When Cs2HgTe2 (space group I4/mmm) is calculated with MACE-MPA-0 (machine-learned potential) (remark: doubtful: it relaxed to a cell whose proportions differ from the given one's by over 8%), the lowest optical phonon at the zone centre (negative if imaginary) is 22.32 cm⁻¹. We ran AM05 on tetragonal SrNi2As2 (space group #139) (remark: doubtful: it relaxed to a cell whose proportions differ from the given one's by over 8%) and found that its volume is 17.1 Å³/atom.